Calculated properties

compound & symmetry & case & functional & remark & result & experiment \\
\hline
NaTe & P6$_3$/mmc & lattice fixed to that of NaSe & HSE06 & - & calculated band gap 0.9 eV & - \\
YGe3 & Cmcm & +2.4% biaxial strain in the (010) plane, other dimensions held & AM05 & - & density of states within about 0.2 eV of the Fermi level 0.338 states/eV per atom & - \\
Cr$_2$Ni & Fmmm & - & HSE06 & - & volume 11 Å³/atom & - \\
SrAl$_2$Ge$_2$O$_8$ & P$\bar{3}$ & - & PBEsol & - & energy of formation -2.5 eV/atom & - \\
Cd$_4$HgS$_3$Se$_2$ & Imm2 & - & PET-OMat-S+D3(BJ) (machine-learned potential) & - & shear modulus (Hill average) 14.88 GPa; Young's modulus (Hill average) 40.89 GPa; Poisson's ratio (Hill average) 0.374; longitudinal speed of sound in a polycrystal 3.624 km/s; transverse speed of sound in a polycrystal 1.626 km/s; elastic Debye temperature 182.8 K & - \\
MnCoPtNi & Pmmm & - & HSE06 & - & density of states within about 0.2 eV of the Fermi level 0.257 states/eV per atom; spin polarisation near the Fermi level -37.83 %; shear modulus (Hill average) 68.35 GPa; Young's modulus (Hill average) 177.6 GPa; largest spin moment on one atom 4.223 μB; Poisson's ratio (Hill average) 0.299 & - \\
ScAlNb$_2$O$_8$ & P2 & - & PBEsol & - & mean electron mass 2.56 m_e & - \\
MgLi$_2$SnTe$_4$ & I$\bar{4}$ & - & SevenNet-l3i5 (machine-learned potential) & without LO-TO splitting & top optical phonon 314 cm-1 & - \\
Ti$_2$CN & I4$_1$/amd & - & rVV10 & - & density of states within about 0.2 eV of the Fermi level 0.336 states/eV per atom & - \\
KCaBr$_3$ & Cmcm & - & PET-OMat-S+D3(BJ) (machine-learned potential) & - & volume 32 Å³/atom & - \\
LiNa$_2$CuO$_2$ & I4/mmm & - & r2SCAN & - & lowest optical phonon at the zone centre (negative if imaginary) 161.6 cm⁻¹; mean electronic relative permittivity 3.612; long-wavelength refractive index (mean over directions) 1.901; birefringence (extraordinary less ordinary index) 0.108 & - \\
Pd$_4$Ag$_3$ & I4/mmm & lattice fixed to that of Au$_4$Ag$_3$ & PBEsol+DMFT & - & largest lasting moment of a d shell in the paramagnet 0.066 μB; largest instantaneous moment of a d shell 0.634 μB; mass enhancement of the quasiparticles 1.119 & - \\
chalcopyrite CuTlSe$_2$ & - & - & PBEsol & - & energy of formation -0.2 eV/atom & formation enthalpy = -97.91 kJ/mol (298 K, EMF) \\
V$_2$MoFe & Fm$\bar{3}$m & - & r²SCAN+SOC & - & density of states within about 0.2 eV of the Fermi level 0.409 states/eV per atom & - \\
KHI2 & I4/mcm & - & HLE17 & doubtful & hole mass (harmonic mean over directions) 1.073 m_e & - \\
CdSnZn$_2$Te$_4$ & C2/m & - & PBEsol & - & elastic Debye temperature 222.4 K & - \\
Mg$_3$HgTe$_4$ & P$\bar{4}$3m & - & DD-RSH-CAM & - & calculated smallest direct gap 2.324 eV & - \\
ZrTi5N6 & P4/mmm & - & PBEsol & - & density of states within about 0.4 eV of the Fermi level 0.401 states/eV per atom & - \\
SiGeCl$_4$ & Pmn2$_1$ & - & PET-OMat-S+D3(BJ) (machine-learned potential) & - & volume 29 Å³/atom & - \\
Ba$_3$SSe$_2$ & Immm & - & r²SCAN+D3(BJ)+SOC & - & volume 35 Å³/atom & - \\
BeAl2SiP4 & I-42m & - & r2SCAN & - & calculated band gap 1.6 eV & - \\
3R-WS$_2$ & - & +2.4% strain along [1$\bar{1}$00], no Poisson relaxation & SCAN+rVV10 & - & energy relative to the unstrained cell 7.173 meV/atom; uniaxial stress, positive in tension 5.731 GPa & - \\
YZnNiGe2 & I-4m2 & - & PET-OMat-S (machine-learned potential) & - & energy of formation -0.6 eV/atom & - \\
Ta$_2$SiB & P6$_3$/mmc & - & r2SCAN & - & phonon-limited resistivity at 300 K 17 μΩ cm & - \\
K$_3$Ag$_3$Bi$_2$ & R$\bar{3}$m & - & r2SCAN & - & lattice constant a 6.198 Å; lattice constant c 23.17 Å; density 5.552 g/cm³; mean distance to the nearest neighbour 3.147 Å; mean distance from Bi to its 3 nearest neighbours 2.810 Å & - \\
TiGaSi & Cmcm & - & optPBE-vdW & - & volume 15 Å³/atom & - \\
Ti$_3$MoRu$_2$ & Cmmm & - & PBEsol & - & energy of formation -0.5 eV/atom & - \\
CaZn$_4$S$_5$ & I$\bar{4}$m2 & - & HSE06 & - & calculated band gap 3.2 eV & - \\
Sc$_5$Au & C2/m & - & PBEsol & without LO-TO splitting & top optical phonon 231 cm-1 & - \\
ZrPtGe & F-43m & - & PBEsol+SOC & - & hole mass (harmonic mean over directions) 0.352 m_e & - \\
NbZrTa2Si2 & I4mm & - & rVV10 & - & energy of formation -0.5 eV/atom & - \\
PtAg3 & P4/mmm & - & r2SCAN & - & density of states within about 0.2 eV of the Fermi level 0.342 states/eV per atom; mean Fermi velocity 9.055 10⁵ m/s; shear modulus (Hill average) 38.17 GPa; Young's modulus (Hill average) 104.6 GPa; elastic constant C11 208.1 GPa; elastic constant C12 82.98 GPa & - \\